First-principles data

r2SCAN meta-GGA predicts that tetragonal Ti2RuPdSb2 (space group I-42d, #122) has an electron effective mass m* of 1.50 m_0. r2SCAN meta-GGA predicts that cubic AuPF6 (space group Fm-3m, #225) has an electron effective mass m* of 0.74 m_0. r2SCAN meta-GGA gives monoclinic Ag3NbCl2F6 (space group C2/m, #12) an electron effective mass m* of 23.00 m_0. r2SCAN meta-GGA predicts that tetragonal AgBiF4 (space group I4_1md, #109) has an electron effective mass m* of 2.30 m_0. r2SCAN meta-GGA gives SrYSe2F (space group P4/nmm) an electron effective mass m* of 0.39 m_0. r2SCAN meta-GGA predicts that 4BS (Pb5O4(SO4)) has an electron effective mass m* of 0.75 m_0. r2SCAN+rVV10 gives tetragonal Cs4KBr5 (space group I4/mmm, #139) an electron effective mass m* of 0.39 m_0. r2SCAN meta-GGA gives orthorhombic La2GeB2O8 (space group Pbcn, #60) an electron effective mass m* of 1.40 m_0. r2SCAN+rVV10 predicts that rhombohedral SrMgBiI (space group R-3m, #166) has an electron effective mass m* of 0.37 m_0. r2SCAN+U+rVV10 gives monoclinic RbFeRuCl6 (space group C2, #5) an electron effective mass m* of 12.00 m_0. r2SCAN+rVV10 gives C8H8CdN6S2 (space group P21/c) an electron effective mass m* of 2.90 m_0. r2SCAN meta-GGA predicts that rhombohedral BaBe8As6 (space group R-3, #148) has an electron effective mass m* of 0.59 m_0. r2SCAN meta-GGA predicts that monoclinic LiMgHgF6 (space group C2/c, #15) has an electron effective mass m* of 13.00 m_0. r2SCAN+rVV10 predicts that rhombohedral UHIBr (space group R3m, #160) has an electron effective mass m* of 1.60 m_0. r2SCAN meta-GGA predicts that monoclinic Na2Cd2PoO6 (space group C2/m, #12) has an electron effective mass m* of 0.44 m_0. r2SCAN+rVV10 gives SrPd2F6 (space group C2/m) an electron effective mass m* of 0.81 m_0. r2SCAN+rVV10 gives triclinic C9H7ClN2O2 (space group P-1, #2) an electron effective mass m* of 5.30 m_0. r2SCAN+rVV10 predicts that tetragonal Cs2ReBr5F (space group I4mm, #107) has an electron effective mass m* of 14.00 m_0. r2SCAN meta-GGA predicts that orthorhombic NaCa2InF8 (space group Pmmm, #47) has an electron effective mass m* of 0.77 m_0. r2SCAN meta-GGA gives trigonal Pr2O2Se (space group P-3m1, #164) an electron effective mass m* of 0.64 m_0. r2SCAN+rVV10 gives K3NdY2Se6 (space group C2/m) an electron effective mass m* of 0.54 m_0. r2SCAN meta-GGA gives triclinic La5C2Cl9 (space group P-1, #2) an electron effective mass m* of 2.30 m_0. r2SCAN meta-GGA predicts that monoclinic Ag2Hg7P8Br6 (space group C2/m, #12) has an electron effective mass m* of 0.57 m_0. r2SCAN+rVV10 gives RbCeTe4 (space group P4/nbm) an electron effective mass m* of 2.90 m_0.